Calculations on chemical (antisite) disorder in CaSi2 (calcium disilicide) (space group R-3m) (long-range order parameter 0.75, where 1 is ordered and 0 random) with PBEsol (remark: the lattice partly rebuilt itself on relaxing) yield a root mean square deviation (RMSD) of atomic positions from the lattice sites of 0.70 Å and a maximum principal strain relative to the perfect crystal at equal volume, in any cell, ±2 percentage points of 2.6 %.
With PBEsol, we obtain for Ni randomly substituted for Cu in Cu (copper) (space group Fm-3m) (5.8 per 100 lattice sites) a root mean square deviation (RMSD) of atomic positions from the lattice sites of 0.01 Å and a maximum principal strain relative to the perfect crystal at equal volume, in any cell, ±2 percentage points of 0.2 %.
Calculations on In randomly substituted for Al in Al3Sc (scandium trialuminide) (space group Pm-3m) (25.0 per 100 lattice sites, or 33% of the Al sites) with PBEsol yield a root mean square deviation (RMSD) of atomic positions from the lattice sites of 0.08 Å and a maximum principal strain relative to the perfect crystal at equal volume, in any cell, ±2 percentage points of 0.1 %.
Calculations on randomly placed Al atoms on Si sites in NiSi2 (space group Fm-3m) (12.1 per 100 lattice sites, or 18% of the Si sites) with PBEsol yield a root mean square deviation (RMSD) of atomic positions from the lattice sites of 0.05 Å and a maximum principal strain relative to the perfect crystal at equal volume, in any cell, ±2 percentage points of 0.3 %.
Calculations on randomly distributed O interstitials in Ni2Al3 (space group P-3m1) (3.0 per 100 lattice sites, begun near sites of Ni, with those atoms pushed between the sites instead) with PBEsol (remark: not fully relaxed) yield a root mean square deviation (RMSD) of atomic positions from the lattice sites of 0.52 Å, a maximum principal strain relative to the perfect crystal at equal volume, in any cell, ±2 percentage points of 0.5 % and an average number of Al neighbors per interstitial atom of 3.9.
With PBEsol, we obtain for Ir randomly substituted for Ti in TiSi2 (titanium disilicide) (space group Fddd) (2.9 per 100 lattice sites, or 9% of the Ti sites) a root mean square deviation (RMSD) of atomic positions from the lattice sites of 0.04 Å and a maximum principal strain relative to the perfect crystal at equal volume, in any cell, ±2 percentage points of 0.5 %.
With PBEsol, we obtain for randomly distributed F interstitials in Ta (tantalum) (space group Im-3m) (12.0 per 100 lattice sites) (remark: not fully relaxed) a root mean square deviation (RMSD) of atomic positions from the lattice sites of 0.22 Å, a maximum principal strain relative to the perfect crystal at equal volume, in any cell, ±2 percentage points of 0.8 % and an average number of Ta neighbors per interstitial atom of 4.6.
With PBEsol, we obtain for I randomly substituted for Ir in Ir (iridium) (space group Fm-3m) (2.9 per 100 lattice sites) a root mean square deviation (RMSD) of atomic positions from the lattice sites of 0.05 Å and a maximum principal strain relative to the perfect crystal at equal volume, in any cell, ±2 percentage points of 0.1 %.